Relaxed structures from a DFT study of these cases:
- a Si dangling bond (backed by two Si and one O) with B in place of the Si near the interface of SiO2 on Si0.75Ge0.25(001) strained to Si
- a Si dangling bond (backed by two Si and one O) near the interface of SiO2 on Si0.75Ge0.25(001) strained to Si

They can include metastable forms and reference structures, such as a clean host or a free molecule. Learned potentials proposed many of the starting structures, and made any amorphous part.

A periodic cell (BGe20H5O69Si112), relaxed in HSE06:
207
Lattice="10.8886 0 0 0 10.8886 0 0.5327 0.1803 30.2467" pbc="T T T"
O 2.804 8.156 0.177
O 8.327 2.677 0.267
Si 1.643 7.069 0.622
Si 4.313 4.082 0.673
Si 7.519 7.392 0.747
Si 3.906 9.296 0.653
Si 7.234 1.547 0.765
Si 9.499 3.704 0.812
Si 9.227 9.152 0.803
B 1.186 1.012 0.951
Si 2.735 0.042 1.926
Si 2.804 5.417 1.898
Si 8.367 5.488 1.938
Si 5.605 8.19 1.928
Si 0.191 2.486 2.032
Si 5.647 2.736 2.039
Si 0.117 8.174 2.021
Si 8.287 10.854 2.121
Si 4.176 1.362 3.297
Si 1.501 4.007 3.296
Si 4.231 6.772 3.262
Si 7 4.133 3.351
Si 9.698 6.769 3.385
Si 1.491 9.53 3.372
Si 6.859 9.525 3.41
Si 9.677 1.287 3.465
Si 2.885 2.736 4.704
Si 8.343 2.751 4.724
Ge 0.146 5.36 4.74
Ge 5.553 5.424 4.727
Si 2.901 8.157 4.662
Si 8.302 8.163 4.708
Ge 0.126 10.808 4.833
Ge 5.495 10.889 4.764
Ge 1.526 1.378 6.146
Ge 6.95 1.394 6.122
Si 4.205 4.058 6.139
Ge 1.548 6.799 6.104
Ge 6.95 6.819 6.141
Si 4.167 9.487 6.147
Si 9.661 4.039 6.169
Si 9.615 9.459 6.179
Si 5.573 2.738 7.518
Si 11.017 2.71 7.546
Si 2.883 5.426 7.524
Si 8.313 5.413 7.512
Si 11.018 8.131 7.505
Si 5.553 8.178 7.524
Si 2.853 10.859 7.527
Si 8.295 10.873 7.521
Si 4.203 1.371 8.848
Si 9.638 1.355 8.898
Si 1.521 4.055 8.876
Si 6.958 4.066 8.883
Si 4.208 6.816 8.897
Si 9.663 6.779 8.862
Si 1.485 9.493 8.869
Si 6.927 9.525 8.879
Si 2.896 2.728 10.246
Si 8.308 8.153 10.199
Si 8.306 2.732 10.277
Ge 5.581 5.424 10.272
Ge 11.015 5.395 10.255
Si 2.855 8.187 10.261
Ge 11 10.843 10.273
Ge 5.535 10.9 10.255
Si 9.602 9.462 11.629
Ge 1.543 1.359 11.653
Ge 6.897 1.408 11.694
Si 4.223 4.058 11.675
Si 9.661 4.055 11.684
Ge 1.518 6.785 11.666
Ge 6.983 6.824 11.675
Si 4.168 9.559 11.664
Si 11.048 2.712 13.02
Si 10.941 8.103 12.998
Si 5.56 8.229 12.976
Si 8.235 10.811 12.971
Si 5.537 2.778 13.147
Si 2.922 5.423 13.052
Si 8.341 5.425 13.075
Si 2.865 10.896 13.116
Si 9.621 1.283 14.225
Si 1.427 9.432 14.306
Si 1.559 4.049 14.384
Si 4.273 6.882 14.354
Si 6.881 9.521 14.408
Si 4.183 1.415 14.544
Si 6.979 4.134 14.482
Si 9.644 6.798 14.48
Si 10.897 10.75 15.573
Si 8.382 2.646 15.662
Si 2.815 8.155 15.685
Ge 11.097 5.409 15.784
Ge 5.775 5.743 15.829
Si 8.258 8.208 15.787
Si 3.018 2.968 15.928
Ge 5.584 10.915 15.884
O 1.053 0.868 16.332
Si 10.074 3.62 16.945
Si 7.307 1.169 17.123
Si 4.207 4.598 17.061
Si 1.817 6.571 17.101
Si 3.965 9.613 17.08
Si 9.408 9.75 17.062
Si 0.801 2.014 17.445
O 2.308 2.627 17.423
Ge 6.931 7.188 17.503
O 3.027 5.602 17.625
O 8.371 10.907 17.617
H 3.028 10.542 17.767
O 5.028 3.984 18.325
H 9.621 4.007 18.291
O 6.822 2.036 18.417
O 1.099 7.213 18.412
O 9.996 8.964 18.376
Si 5.337 8.589 18.622
O 11.196 1.271 18.794
Si 6.329 3.421 19.089
O 7.55 4.494 19.148
Si 10.638 7.689 19.148
O 9.595 6.437 19.194
Si 8.017 6.043 19.384
O 5.922 9.887 19.463
O 4.757 7.568 19.775
Si 10.925 1.286 20.381
O 5.85 3.124 20.586
O 11.058 8.184 20.628
O 9.34 1.231 20.762
O 0.679 2.652 20.923
O 4.644 0.826 21.029
O 7.76 6.345 20.972
Si 5.637 10.447 20.96
O 0.7 10.818 20.984
O 3.267 3.029 21.235
Si 4.576 7.707 21.383
Si 4.717 2.386 21.459
Si 10.931 9.469 21.598
O 7.041 10.933 21.57
O 1.586 5.007 21.707
O 3.06 7.291 21.746
Si 1.797 3.385 21.817
O 4.934 9.239 21.788
O 9.347 9.733 21.829
Si 8.597 0.277 21.852
O 5.551 6.728 22.206
Si 7.041 6.152 22.415
Si 2.353 6.116 22.601
O 6.998 4.597 22.88
O 5.217 2.581 22.987
O 0.756 9.184 23.008
O 8.749 0.935 23.312
O 1.568 2.815 23.305
O 3.501 5.28 23.372
O 7.743 7.002 23.602
O 1.404 6.768 23.728
Si 6.218 3.535 23.83
H 2.016 3.213 24.056
Si 0.673 8.122 24.217
O 10.046 7.745 24.538
Si 8.074 1.212 24.743
O 7.223 2.582 24.654
O 5.364 4.377 24.917
Si 3.937 5.119 24.907
Si 8.587 7.261 24.958
O 7.132 10.832 25.149
O 2.778 4.178 25.544
O 1.327 8.755 25.537
O 4.034 6.564 25.599
O 9.272 1.429 25.807
O 8.679 5.87 25.792
O 7.965 8.433 25.898
O 5.441 8.799 25.975
H 2.944 10.628 26.042
Si 6.855 9.586 26.156
O 0.696 2.761 26.307
Si 4.525 7.656 26.684
Si 2.197 9.527 26.659
Si 1.97 3.609 26.818
Si 10.132 2.284 26.867
O 9.316 3.645 27.209
Si 8.902 5.213 27.253
O 3.236 8.429 27.282
O 2.963 2.632 27.633
O 6.861 10.244 27.641
O 5.161 4.126 27.724
O 1.544 4.871 27.72
O 5.337 6.815 27.815
O 1.24 10.145 27.814
O 10.087 6.056 28
O 10.425 1.301 28.128
O 5.229 1.459 28.092
O 7.511 5.322 28.059
Si 4.4 2.821 28.338
Si 5.937 5.411 28.365
Si 6.091 0.248 28.75
Si 0.531 5.545 28.779
Si 11.211 10.97 28.852
O 1.345 6.71 29.547
H 7.759 7.34 29.56
O 10.187 9.943 29.564
O 5.094 10.16 29.563
O 7.19 0.939 29.704
O 10.926 4.403 29.797
O 4.149 3.146 29.91
O 1.265 0.708 30.033
O 5.706 5.304 29.968
